DFT results

heavily arsenic-doped ZnO (P63mc, 6.25% of the zinc replaced, 2.6×10²¹ dopant atoms/cm³), periodic array of neutral dopants, at the undoped r2SCAN lattice, site symmetry m, no spin-orbit coupling | r2SCAN meta-GGA (remark: not checked against measurements) | spectral weight retained by the unfolded band at E_F 62 % | As character of the band at the Fermi surface 7.0 % | contribution of the replaced host atom to the band at the Fermi surface before doping 2.6 %
cubic SiC (3C, F-43m) with 3.12% of the carbon atoms replaced by selenium (1.5×10²¹ cm⁻³), periodic array of neutral dopants, at the undoped r2SCAN lattice, no spin-orbit coupling | TASK on r2SCAN geometries (remark: not checked against measurements) | spectral weight retained by the unfolded band at E_F 59 % | Se character of the band at the Fermi surface 4.0 % | contribution of the replaced host atom to the band at the Fermi surface before doping 0.9 %
Ge-doped AlAs (F-43m, 6.8×10²⁰ cm⁻³, 3.12% of As sites substituted), periodic array of neutral dopants, at the undoped r2SCAN lattice, no spin-orbit coupling | r2SCAN meta-GGA (remark: not checked against measurements) | spectral weight retained by the unfolded band at E_F 65 % | Ge character of the band at the Fermi surface 18 % | contribution of the replaced host atom to the band at the Fermi surface before doping 2.6 %